Calculated properties

formula	symmetry	system	method	distance from the N atom to its nearest neighbour, Se (charge +1) [Å]	displacement of the N atom from the lattice site (charge +1) [Å]	distance from the N atom to its nearest neighbour, Zn (charge 0) [Å]	displacement of the N atom from the lattice site (charge 0) [Å]
MgZn3Se4	P-43m	N on Se's site, an ordered alloy	HSE06	1.98	1.17	1.94	0.55